At the r2SCAN-D4//ωB97X-D3(BJ) level, the protonolysis reaction Ta(CH₃)₂(NH₂)Cl₂(g) + NH₃(g) → Ta(CH₃)(NH₂)₂Cl₂(g) + CH₄(g) (remark: the same calculation in ωB97M-V missed its lab check on transition metals' reaction enthalpies) shows a reaction enthalpy at 298 K of -107.9 kJ/mol.
At the r2SCAN+rVV10 level, the •Ga≡N3 defect near the interface of Si₃N₄ on polar-face Al₀.₂₅Ga₀.₇₅N (0.6 Å into the Al0.25Ga0.75N from interface 1, the metal face, (0001), of Al0.25Ga0.75N against Si3N4, total charge 0, reaction: Ga• + H2 → Ga-H + H) (remark: one path at one site in one model; an end point may not be fully relaxed; not checked against measurements) shows a reaction energy from separated reactants to separated products of 1.09 eV.
According to HSE06 on r2SCAN geometries, an In atom (bonded to 5 O; 3.53 Å from the defect) at an O vacancy holding two H (charge +2; as one H on metal and a hydroxyl; the missing O was bonded to 3 Ga; nearest metals Ga at 1.9 Å, Ga at 2.0 Å, Ga at 2.4 Å, In at 3.3 Å and Ga at 3.3 Å) in amorphous In-Ga oxide (In:Ga = 1:1) (remark: such values missed their lab check, which had only other elements; a learned potential made the glass; the sign means little, as η is near 1) has a quadrupole coupling C_Q of ¹¹⁵In of -248 MHz.
At the HISS level, interstitial O in non-crystalline In-Ga oxide of metal ratio In:Ga = 3:1 (site where the defect resides as a peroxide in charge state 0, first O coordinated by In (2.11, 2.13 Å), second O by In (2.12 Å) and Ga (2.14 Å), Fermi level at the conduction band minimum, relative to ½O₂) (remark: a learned potential made the glass; not checked against measurements, and a related check on crystals missed; one site in one model; includes a lasting rearrangement of the glass) shows a formation energy (charge -2) of -1.68 eV.
At the hybrid DFT (HSE06) level, P21/c-phase Hf₀.₅Zr₀.₅O₂ with 12.5% of cation sites Gd, 6.25% of cation sites Si and 3.12% of O sites vacant to compensate charge (stress-free, Hf₁₃Zr₁₃Gd₄Si₂O₆₂ SQS supercell, one configuration) shows a mean static permittivity (at fixed strain) of 17.6, a lowest principal static permittivity (at fixed strain) of 15.9, a middle principal static permittivity (at fixed strain) of 17.9 and a highest principal static permittivity (at fixed strain) of 19.1.
At the r2SCAN+rVV10 on rev-vdW-DF2 geometries level, an ordered monolayer of the carboxylic acid C19H38O2 (R-COOH → RCOO* + ½ H2, R = octadecyl) on bare NiAl(110) surface (surface density 4.33 molecules per nm², 1 in each cell) (remark: this kind of calculation missed its lab check; such changes were mostly too negative) shows a change in work function on coating of -1.93 eV.
At the hybrid DFT (HSE06) level, H_i defect in amorphous In-Mg-Zn oxide, cation ratio In:Mg:Zn = 3:1:2 (remark: a learned potential made the glass; not checked against measurements; some of its traps are shallow in r2SCAN, and may ionise in a larger cell) shows a standard deviation over sites of the energy as a hydroxyl beside two trapped electrons less that as a hydride (charge -1) of 0.42 eV.
According to ωB97M-V//ωB97X-D3(BJ) (ωB97X-V for some structures), the protonolysis reaction WH(O)Cl₃(g) + H₂(g) → WH₂(O)Cl₂(g) + HCl(g) (remark: this method missed its lab check on activation energies) has an activation enthalpy at 298 K (from separated reactants, singlet path) of 113.9 kJ/mol.
According to PBEsol ΔSCF on r2SCAN+rVV10 geometries, a surface Zn atom (bonded to 2 F and O, and to O of the adsorbate; 0.2 Å below the adsorbate-free surface's top heavy atom) beside intact adsorbed iPrOH on fluorinated ZnO(101̄0) surface of wurtzite, 11.9 F per nm² (surface coverage 0.75 nm⁻²) (remark: its lab check passed, but had no case like this; the surface is metastable, as it has a lower form; its calibration, in a metal, may not carry over; a bond of the surface opens) has a core-level Zn 2p3/2 binding energy (from the vacuum level of the adsorbate-free surface, calibrated to one measured line) of 1028.48 eV.
According to rev-vdW-DF2, Al(N(CH3)2)3 adsorbed on Al-terminated D023-ZrAl3(110) has a zero-point energy change on adsorption of 0.04 eV, a net Bader charge on the adsorbate of -0.96 e, a work function change on adsorption (one adsorbate per 2.45 nm²) of -0.38 eV and a highest harmonic wavenumber of the adsorbate of 3012 cm-1.
At the DFT (r2SCAN) level, Bi_Ta in a-Ru₃₇Ta₃₇N₂₆ (arithmetic mean over sites) (remark: not checked against measurements; a learned potential made the glass; only 2 sites gave a value) shows a substitution energy (against bulk Bi and bulk Ta) of 3.29 eV.
At the transition-state theory on r2SCAN+rVV10 level, a single In adatom at a close-packed step of Al(100) (remark: this method missed its lab check on barriers; the prefactor is assumed, and may be tenfold off) shows a rate per path of descending the step by exchange (25 °C) of 0.14 s⁻¹, a rate per path of descending the step by exchange (100 °C) of 61 s⁻¹, a rate per path of descending the step by exchange (250 °C) of 61000 s⁻¹ and a rate per path of descending the step by exchange (400 °C) of 2.8e+06 s⁻¹.
At the ωB97M-V/SMD//B3LYP-D4 level, HF-assisted peracetic acid oxidation of the Si–H bond in Si(SiH₃)₂F-H in water (Si cluster model) (stepwise oxidation by 1 molar preassociated etchant with 3 added explicit waters) (remark: this method missed its lab check) shows a gas-phase electronic part of the Gibbs energy barrier at 25 °C of 38.7 kJ/mol, a continuum solvation part of the Gibbs energy barrier at 25 °C of 4.7 kJ/mol, a zero-point part of the Gibbs energy barrier at 25 °C of -0.7 kJ/mol, a thermal enthalpy part of the Gibbs energy barrier at 25 °C of -1.7 kJ/mol and an entropic (-TΔS) part of the Gibbs energy barrier at 25 °C of 58.1 kJ/mol.
At the DFT (r2SCAN) level, the bcc Mo(001) / Cu-terminated θ-CuAl2(001) junction (listed from the bottom up, matched at 4:1 surface cells, strained by up to 2.5%, each crystal's close-packed rows turned from the last one's by 45°) (remark: this method missed its lab check; an idealized interface; the two crystals' first layers interlock; a layer is distorted or partly rebuilt; it has moments that may be an artifact; a lower structure may exist) shows a work of adhesion (between the lower Mo and the upper CuAl2) of 4.86 J/m².
At the PBEsol on r2SCAN geometries level, the recoil ejection of As from the surface of pristine GaAs(110) after an uptake of 3.0 Cl atoms nm⁻² (kick along the outward normal to the As atom, which has 2 As-Ga and 1 As-As bonds to the surface and lies 0.50 Å below the highest atom, 1.35 nm² cell at 0 K) (remark: not checked against measurements) shows a frozen-atom removal energy (to take neutral As far away with every atom frozen) of 5.39 eV.
At the r2SCAN ΔSCF level, an O atom (neighbours Ga at 1.94 Å (which has 3 O), In at 2.05 Å (4 O), In at 2.30 Å (6 O), In at 2.33 Å (6 O); 3.17 Å from the defect) at an O vacancy holding one H (charge -1; as H on metal; the missing O was bonded to 2 In, 1 Ga and 1 Zn; nearest metals In at 1.7 Å, Ga at 1.8 Å, Zn at 2.3 Å, In at 2.5 Å and Zn at 3.8 Å) in amorphous In-Ga-Zn oxide (In:Ga:Zn = 4:1:1) (remark: not checked against measurements; a learned potential made the glass; metals trap two of the electrons, and in HSE06 such forms are almost never as stable as charge +1; without the cell's charged background, about 0.2 eV higher per unit of positive charge) shows a core-level O 1s binding-energy shift (relative to its element's mean in the defect-free film) of 0.20 eV.
According to transition-state theory on RPBE, a single Zr adatom at an A step (with a square microfacet) of Co(0001) (remark: the same calculation in r2SCAN+rVV10 missed its lab check on barriers) has a rate per path of hopping on the terrace (25 °C) of 3.4e+09 s⁻¹, a rate per path of hopping on the terrace (100 °C) of 1.2e+10 s⁻¹ and a rate per path of hopping on the terrace (250 °C) of 5.2e+10 s⁻¹.
At the r2SCAN with a full core hole level, an O atom (neighbours Ga at 1.95 Å (which has 5 O), Ga at 1.99 Å (5 O), Ga at 2.01 Å (5 O), Ga at 2.08 Å (6 O)) in In-Ga-Zn oxide (amorphous, 1:4:1 metal atomic ratio) (defect-free quenched configuration #2, spectral broadening 1 eV, measured ZnO peak used as the energy calibration standard) (remark: such values missed their lab check; a learned potential made the glass) shows an onset of the O K-edge absorption (where the cross-section reaches 0.25 Mb) of 533.06 eV, a centroid of the O K-edge absorption (over 528 to 548 eV) of 539.07 eV, a peak energy of the O K-edge absorption (1st of 2 peaks) of 534.8 eV and a peak energy of the O K-edge absorption (2nd of 2 peaks) of 540.9 eV.
According to r2SCAN+rVV10, the band of the bend of NH bonded to three Al (the higher in wavenumber of 2 such; one mode per cell) at the reacting site after the step N-H* + MoO2Cl2 → N-MoO2Cl* + HCl on AlN(101̄0) with 1 ML NH₂ atop surface Al and 1 ML H atop surface N (one per site) (0.9 nm² supercell) (remark: not checked against measurements; the product may have lower forms) has an infrared intensity (per cell, field normal to the surface) of 1.3 km/mol.
According to rev-vdW-DF2, C diffusion along the coincidence interface of Mo(110) with two sheets of graphene (commensurate 16:22 surface cells, θ = 6.2°, ε(graphene) = -0.1%, -2.6%) (remark: the same calculation in r2SCAN missed its lab check; an idealized interface; some host atoms leave their sites in the lowest form) has a migration barrier of the interstitial C (along [-111]) of 1.84 eV and a migration barrier of the interstitial C (along [1-12]) of 1.84 eV.
At the binary-encounter-Bethe (BEB) theory on Hartree-Fock orbitals with an ωB97M-V threshold level, gaseous SiH2(NEt2)2 (name: bis(diethylamino)silane (BDEAS)) (remark: this method missed its lab check) shows a peak total electron-impact ionization cross section of 29.1 Å².
At the DFT (r2SCAN) level, ZrO₂:Ho (12.5 cat%) in the monoclinic P21/c phase with compensating V_O on 3.12% of sites (stress-free, Zr₂₈Ho₄O₆₂ SQS supercell, one configuration) (remark: not checked against measurements; a more distorted form of the stress-free polar phase is lower) shows an energy relative to the polar Pca21 phase of -42.3 meV per formula unit.
At the binary-encounter-Bethe (BEB) theory on G0W0 levels//ωB97X-D3(BJ) level, gaseous MgCl(NHMe) (name: chloro(methylamido)magnesium) (remark: not checked against measurements) shows a total electron-impact ionization cross section at 70 eV of 12.2 Å², a total electron-impact ionization cross section at 100 eV of 11.6 Å², a total electron-impact ionization cross section at 200 eV of 8.88 Å², a total electron-impact ionization cross section at 500 eV of 5.07 Å² and a total electron-impact ionization cross section at 1000 eV of 3.04 Å².
At the r2SCAN+rVV10 level, a free-standing (100)-cut membrane of rutile-structured SnO₂ (P42/mnm) comprising 6 cationic layers (2×1 cell, 1 × (3 O replaced by 2 N) on each face per 30 Å² cell) (remark: not checked against measurements) shows a surface stress along the cell's 6.40 Å edge (positive if tensile) of -0.21 N/m, a surface stress perpendicular to the cell's 6.40 Å edge (positive if tensile) of -1.75 N/m and a magnitude of the shear surface stress along the cell's 6.40 Å edge of 0.00 N/m.